First-principles data

the gas-phase oxidative addition Ru(CO)4 + H2O → RuH(OH)(CO)4 | ωB97M-V//ωB97X-D3(BJ) (remark: this method missed its lab check on transition metals' reaction enthalpies) | enthalpy of reaction at 298 K: -42.1 kJ mol⁻¹ | Δ$_r$G(100 °C, 1 bar): 13.7 kJ mol⁻¹ | Δ$_r$G(200 °C, 1 bar): 28.6 kJ mol⁻¹ | Δ$_r$G(300 °C, 1 bar): 43.2 kJ mol⁻¹ | Δ$_r$G(400 °C, 1 bar): 57.7 kJ mol⁻¹
the gas-phase dissociative electron attachment e⁻ + InH2(tBu) → InH2⁻ + tBu | PBE0-D3(BJ)//ωB97X-D3(BJ) (remark: not checked against measurements) | thermodynamic threshold energy at 0 K: 0.71 eV